First-principles data

Ti3ZrBi2P2 in P-6m2, at 5 GPa / HSE06 / density of states within about 0.4 eV of the Fermi level: 0.342 states/eV per atom
ZnTe in P6_422, no. 181 / HSE06 / lattice constant a: 4.312 Å / lattice constant c: 9.725 Å / density: 6.138 g/cm³ / mean distance to the nearest neighbour: 2.697 Å / shortest distance from Zn to its first shell of neighbours: 2.697 Å / longest distance from Zn to its first shell of neighbours: 2.697 Å [expt.: ZnTe (F-43m): density = 5.636 g/cm³ (300 K)]